DFT results

Task: estimate the DFT (r2SCAN) result for an ordered Mg0.5Zn0.5S(110) slab in Pna21, No. 33 (ZnS-terminated, with MgS beneath, from the bulk band edges).
Answer: electron affinity χ 3.05 eV